First-principles data

BLYP predicts that Fe2Co2Pd4As3P [Fmm2] (remark: doubtful: it includes the strain energy of another functional's geometry) has a mixing energy relative to FeCoPd$_{2}$P$_{2}$ and FeCoPd$_{2}$As$_{2}$ in the P$\bar{4}$m2 structure of 32.62 meV per atom.

BLYP predicts that Pd$_{2}$CoFeAsP [#24] (remark: doubtful: it includes the strain energy of another functional's geometry) has a mixing energy relative to FeCoPd$_{2}$P$_{2}$ and FeCoPd$_{2}$As$_{2}$ in the P$\bar{4}$m2 structure of 28.02 meV per atom.